{"formula": "underdense amorphous InGaZnO4 of density 5.53 g/cm³", "case": "O atom (bonded to 2 Ga and 1 Zn; 2.66 Å from the defect) at interstitial H (charge -1; as H on metal; nearest metals Ga at 1.7 Å, Zn at 1.8 Å, Zn at 2.1 Å, Zn at 3.3 Å and Ga at 3.7 Å)", "xc": "LAK on r2SCAN geometries", "remark": "such values missed their lab check; a learned potential made the glass; usually not the lowest form at this charge; includes a lasting rearrangement of the glass", "quadrupole coupling C_Q of ¹⁷O [MHz]": 5.46}